First-principles data

Crystal  Space group  System  Theory  Remark  Result
V_O in amorphous Ga-Zn-O (Ga:Zn = 1:2 at. ratio)  -  156-atom sample no. 5, Fermi level at the conduction band minimum, against ½O2  HSE06  a learned potential made the glass; not checked against measurements  ΔE_f(min) + ΔE_m(long-range) for charge state +2 4.86 eV
atomic Cl adsorbate on the Si termination of IrSi(011) (b < a < c)  -  -  rev-vdW-DF2  this method missed its lab check  ΔE_ads (negative for stable adsorption) -3.65 eV; ΔE_form (ref. HCl(g) and H₂(g)) -1.37 eV
model SiOCH: methylated a-SiO₂, 2.8 Si-CH₃ nm⁻², 1.4 OH nm⁻²  -  bis(tert-butylimido)bis(dimethylamido)molybdenum adsorbed, 1.45 nm² cell  transition-state theory on optB88-vdW//r2SCAN+rVV10  not checked against measurements; one patch of a glass that a learned potential made; the slab may have a lower form  Arrhenius parameter E_a of molecular desorption at 250 °C 1.23 eV; log10 of the molecular desorption rate constant in s⁻¹ at 150 °C 5.5; log10 of the molecular desorption rate constant in s⁻¹ at 250 °C 8.3; log10 of the molecular desorption rate constant in s⁻¹ at 350 °C 10.2; log10 of the molecular desorption rate constant in s⁻¹ at 450 °C 11.6
PhEt adsorbed on Ru(10-15)  -  PhEt: ethylbenzene  RPBE//rev-vdW-DF2  the same calculation in rev-vdW-DF2 missed its lab check on binding energies  adsorption Gibbs free energy ΔG_ads(T, p) at T = 200 °C and p = 10 Pa, harmonic approximation 0.60 eV; adsorption Gibbs free energy ΔG_ads(T, p) at T = 300 °C and p = 10 Pa, harmonic approximation 0.89 eV; adsorption Gibbs free energy ΔG_ads(T, p) at T = 400 °C and p = 10 Pa, harmonic approximation 1.18 eV
gaseous Ti(OiPr)4  -  name: tetraisopropoxotitanium (TTIP)  binary-encounter-Bethe (BEB) theory on Hartree-Fock orbitals with an ωB97M-V threshold  not checked against measurements; Hartree-Fock's electronic state may differ from DFT's  peak total electron-impact ionisation cross-section 39.6 Å²; position of the maximum in the electron ionisation cross-section 82 eV
isolated Zn atom on a suspended pristine 1T-SnS₂ monolayer  -  -  r2SCAN+rVV10  this method missed its lab check  E_bind at the most favourable binding site, free-atom reference, positive when bound 1.18 eV; relative energy of the deepest site (zero: Zn atom in its bulk) 0.51 eV
the reaction C6H6* → cyclo[CCHCHCHCHCH]* + H* on Si-terminated TiSi(210) (axes b < c < a)  -  -  rev-vdW-DF2  not checked against measurements  ΔE_r (each adsorbed species calculated separately) 0.13 eV
vacuum-separated ZrO₂ (100) slab containing 5 cation planes and constructed from the non-centrosymmetric orthorhombic structure (space group Pca2_1)  -  polar axis c, bare  one-shot HSE06 on r2SCAN+rVV10 orbitals and geometries  not checked against measurements; it may have no barrier to the lower form; only metastable; the k-mesh can miss a band edge  ionisation energy (mean of both faces) 8.34 eV; E_ea averaged over the two sides 3.13 eV; calculated VBM–CBM gap (counting any surface states) 5.21 eV
monoclinic HfO₂  -  H-Ti pair (Hᵢ–Ti_Hf), in its lowest form at each charge  r2SCAN  the pair may not be bound; the supercell may bias an open shell's anisotropy; not checked against measurements  lowest diagonal component of the elastic dipole tensor in its principal axes, for charge state -2 and a Fermi level at the valence band edge (positive if it swells the crystal) -4.3 eV; intermediate principal double-force moment of the defect (elastic dipole, positive = expansive), charge -2, Fermi level at the top of the valence band 1.1 eV; largest elastic dipole eigenvalue at charge -2, Fermi energy at the valence-band maximum (positive if the lattice expands) 10.3 eV
indium gallium zinc oxide (InGaZnO₄)  P2/m, #10  Zn-Zn pair (Zn_Ga–Zn_Ga), Ga and Zn ordered in rows, charge +1, spin 3/2, about Cs symmetry, nucleus: Ga with 5 O at 1.84 to 2.15 Å, 3.97 Å from the atom with the most spin, mean of 2 alike  HSE06  the isotropic part lacks core polarization  Fermi contact term for ⁶⁹Ga -22.8 MHz; axial hyperfine coupling constant b of ⁶⁹Ga (with A∥ = a + 2b) 0.39 MHz
MoBr₄ adsorbed on the Mo(110) surface precovered with 8.0 × 10^14 N atoms/cm²  -  1.12 nm² cell  optB88-vdW//rev-vdW-DF2  the same calculation in rev-vdW-DF2 missed its lab check on clean surfaces; the layer rearranges into a higher form than its reference, and a lower one may exist; an adsorbed state may be short-lived; it may split as it lands  ΔE_ads (negative for stable adsorption) -3.35 eV; adsorption energy difference from the bare surface (positive if weaker) 2.88 eV
W native oxide, modeled as a-WO₃ with 4.1 OH/nm²  -  3-hexyne adsorbed, 1.46 nm² cell  transition-state theory on optB88-vdW//r2SCAN+rVV10  not checked against measurements; one patch of a glass that a learned potential made  Arrhenius parameter E_a of molecular desorption at 250 °C 0.93 eV; log10 of the molecular desorption rate constant in s⁻¹ at 150 °C 5.9; log10 of the molecular desorption rate constant in s⁻¹ at 250 °C 8.0; log10 of the molecular desorption rate constant in s⁻¹ at 350 °C 9.4; log10 of the molecular desorption rate constant in s⁻¹ at 450 °C 10.4
RhCl₃* + Al* → AlCl* + RhCl₂* on RhAl(110) (mixed Al/Rh termination)  -  -  rev-vdW-DF2  this method missed its lab check; a lower minimum lies just before the saddle; no saddle was found on the path; the top lies below the separated reactants or products  activation energy along the proposed path, from separately adsorbed reactants -0.47 eV
SiHBr₂ + H channel of gas-phase SiH₂Br₂ dissociation  -  -  B2GP-PLYP-D3(BJ)//ωB97X-D3(BJ)  not checked against measurements  bond dissociation energy at 0 K 3.70 eV
bare, unpassivated NiSi(010) (space group No. 62, Pnma setting, b shortest)  -  O atom (bonded to C, and to Si of the surface; accepting an H bond from O) of intact adsorbed hexafluoroacetylacetone (enol), coverage 0.89 per nm²  r2SCAN on r2SCAN+rVV10 geometries  the thin slab distorts; the surface is metastable, as it has a lower form  Q_Bader of O (ground state) -1.32 e; Bader charge on core-ionised O, counting the hole's positive charge -0.81 e; adsorbate Bader electron gain in the core-hole state (overstates charge transfer) 0.54
gas-phase dissociation TiCl3(OtBu)⁺ → TiCl3⁺ + OtBu  -  -  ωB97M-V//ωB97X-D3(BJ)  not checked against measurements; the ion is at best metastable  D(0 K) 3.18 eV
monoclinic Ga₂O₃  -  Ga vacancy, octahedral Ga site, charge -3, no free-carrier scattering, 1e20 defects/cm³, averaged over directions  HSE06 (partly with r2SCAN force constants) + T-matrix and Boltzmann transport  the same calculation in r2SCAN missed its lab check on dopants that give free carriers; the defect's scattering is probably a little low; a lower structure may have been missed; this charge state may not be the stable one  lattice thermal conductivity at 300 K with a boundary scattering length of 20 nm 4.58 W/mK; lattice thermal conductivity at 300 K with a boundary scattering length of 100 nm 6.84 W/mK; lattice thermal conductivity at 300 K with a boundary scattering length of 1000 nm 10.1 W/mK
polar dissociation of an isolated WHCl₅ molecule to WHCl₄⁺ and Cl⁻ by electron impact  -  -  r2SCAN-D4//ωB97X-D3(BJ)  not checked against measurements  thermochemical reaction threshold ΔE(0 K) 6.81 eV
Hf₀.₅Zr₀.₅O₂, polar orthorhombic Pca21 structure, O sublattice 3.12% vacant with no charge compensation  -  stress-free, one quasi-random Hf16Zr16O62 cell, uniform polarization reversal through the tetragonal structure  r2SCAN  not checked against measurements  activation barrier for ferroelectric switching 63.2 meV per formula unit; energy of the switched state referenced to the as-built state, dopants staying on the same sites 0.9 meV per formula unit; spontaneous polarization P_s (half the switched charge along c) 53.8 μC/cm2
gaseous Mo(PMe3)  -  name: (trimethylphosphine)molybdenum  binary-encounter-Bethe (BEB) theory on Hartree-Fock orbitals with an ωB97M-V threshold  not checked against measurements; Hartree-Fock's electronic state may differ from DFT's; a ground state's spin is unsure  σ_ion (total, electron impact, 50 eV) 18.6 Å²; σ_ion (total, electron impact, 70 eV) 18.9 Å²; σ_ion (total, electron impact, 100 eV) 17.9 Å²; σ_ion (total, electron impact, 200 eV) 13.8 Å²; σ_ion (total, electron impact, 500 eV) 7.90 Å²; σ_ion (total, electron impact, 1000 eV) 4.74 Å²
Σ3 (112)[1-10] symmetric tilt grain boundary (coherent twin) in bcc W  -  -  r2SCAN  -  shortest W-W contact 2.72 Å
CF4 adsorbed on bare Ge(100), with buckled dimers (p(2×2))  -  coverage 0.78 per nm², intact  r2SCAN+rVV10  -  total Bader charge summed over the adsorbate atoms, net of nuclear charge -0.05 e; ΔE_vac on adsorption -0.07 eV
(111) face of aluminum with one hafnium atom incorporated substitutionally in its first atomic layer  -  -  rev-vdW-DF2  -  vertical position of Hf above the clean surface's outermost atoms -0.04 Å; Hf off-centering distance 0.04 Å; r(Hf–nearest Al) 2.85 Å; Bader net atomic charge Q(Hf) 0.62 e; maximum relaxation distance of any host atom 0.05 Å
Ca and Si co-doped wurtzite Al₀.₆₇Sc₀.₃₃N (2.08% and 2.08% of cation sites, respectively)  -  stress-free, one quasi-random Al30Sc16SiCaN48 cell, single domain  r2SCAN+rVV10  this method missed its lab check  33 component of the piezoelectric strain tensor d 22.7 pm/V; 31 component of the piezoelectric strain tensor d -8.2 pm/V; 15 component of the piezoelectric strain tensor d -2.7 pm/V; thin-film piezoelectric coefficient d33,f along c, substrate-clamped 12.17 pm/V
surface decomposition of COOH* to CO₂* + H* on the Si termination of NbSi₂(10-12)  -  -  harmonic transition-state theory on RPBE//rev-vdW-DF2  the surface itself rearranges  log10 k_b (s⁻¹ per site, unit coverages) at 300 °C 4.6
O-vacancy complex with 2 N in place of 2 neighboring O, near the interface between amorphous Al₂O₃ and the amorphous InGa₃Zn₂O₈ beneath it  -  0.7 Å into the amorphous Al2O3 from interface 1  HISS  one site in one model; a metastable level in HSE06; includes a wider rearrangement of the stack; the same calculation in HSE06 missed its lab check  +1/0 trap level above the valence band edge of amorphous InGa₃Zn₂O₈ 2.73 eV
R3m InGaZnO₄ with 11.1% of the Ga atoms replaced by Zr (1.4×10²¹ cm⁻³)  -  crystal with Ga and Zn in separate layers, periodic array of neutral dopants, at the undoped r2SCAN lattice, no spin-orbit coupling  LAK on r2SCAN geometries  not checked against measurements  height of the Fermi level above the conduction band bottom for rigid-band doping of the pure crystal to the same free-electron density 1.309 eV; electronic density of states at E_F from the undoped band structure, rigidly filled with the same number of conduction electrons 2.1e+21 per eV per cm³
dissociation of gaseous WCl₂(OH) into WCl₂ and OH  -  -  B2GP-PLYP-D3(BJ)//ωB97X-D3(BJ)  not checked against measurements; a ground state's spin is unsure  bond dissociation energy at 0 K 4.91 eV
NH₃ on a GaN(10-10) slab terminated by one NH₂ per top Ga atom and one H per top N atom  -  coverage 1.01 per nm², intact  HSE06-D3//r2SCAN+rVV10  not checked against measurements  binding energy to the surface (negative if bound) -0.41 eV
gaseous SnH2(NH3)  -  name: amminedihydridotin  CCSD(T)//ωB97X-D3(BJ)  not checked against measurements  vertical IP 7.80 eV; adiabatic ionisation energy 7.34 eV; adiabatic electron affinity EA_ad (anion fragments into a weakly bound complex) 0.60 eV; VDE (fragmented anion, loosely held together) 1.38 eV
V_O near the a-HfO₂/a-InGaZn₄O₇ interface  -  3.7 Å into the amorphous HfO2 from interface 1, at a site bonded to 3 Hf, Fermi level at the VBM of amorphous InGaZn4O7, against O2 molecules  HISS  one site in one model; the defect moves or rebonds away from this site; not converged with the cell's size; a lower structure may be missing; not checked against measurements  ΔH_f (q = +2) -4.22 eV
V_O near the a-SiO₂/a-InGaZnO₄ interface  -  1.5 Å into the amorphous SiO2 from interface 2, at a site bonded to 2 Si  HSE06  one site in one model; one charge is only metastable; includes a wider rearrangement of the stack; not converged with the cell's size; this method missed its lab check; includes rebonding  1D configuration coordinate offset ΔQ, charge states +2/+1 26.2 amu^½ Å